Computed values

Formula & Case & Method & Remark & Highest occupied level of the slab's upper half (relative to vacuum) [eV] & Lowest unoccupied level of the slab's upper half (relative to vacuum) [eV] \\
\hline
rearranged bare monoclinic ZrO2(001) after adsorption of 5.6 HBr/nm² & 1.07 nm² surface cell & HSE06//r²SCAN+rVV10 & a rebuilt layer, which a real surface needn't reach & -7.71 & -3.48 \\
diamond(111), with one H on each top C atom, after adsorbing 2.3 H per nm² & 0.88 nm² surface cell & r²SCAN+rVV10 & a rebuilt layer, which a real surface needn't reach; this method missed its lab check on level shifts & -3.76 & -0.72 \\
Ge(100)-(2×1), with one Cl on each dimer atom, after replacing 0.8 Cl per nm² by F & 1.28 nm² cell & r²SCAN+rVV10 & this method missed its lab check on level shifts & -6.47 & -5.14 \\
initially bare GaN(10-10), after replacing 1.0 N per nm² by 3 Br each & 0.99 nm² surface cell & HSE06//r²SCAN+rVV10 & - & -7.40 & -3.78 \\
initially bare tetragonal SrTiO3(001), TiO2-ended, after replacing 14.9 O per nm² by S & 1.21 nm² surface cell & HSE06//r²SCAN+rVV10 & a rebuilt layer, which a real surface needn't reach & -7.20 & -4.64 \\
rearranged bare monoclinic HfO2(001) after adsorption of 11.4 HBr/nm² & 1.05 nm² surface cell & HSE06//r²SCAN+rVV10 & a rebuilt layer, which a real surface needn't reach & -8.03 & -3.34 \\
fluorinated anatase TiO2(001) slab with 4.7 terminal F nm⁻², in which 0.8 O nm⁻² have been exchanged, each for 2 F & 1.28 nm² surface cell & r²SCAN+rVV10 & a rebuilt layer, which a real surface needn't reach & -8.91 & -6.10 \\
initially bare 4H-SiC(11-20), after adsorbing 7.5 O per nm² & 1.07 nm² cell & r²SCAN+rVV10 & a rebuilt layer, which a real surface needn't reach; this method missed its lab check on level shifts & -5.60 & -4.16 \\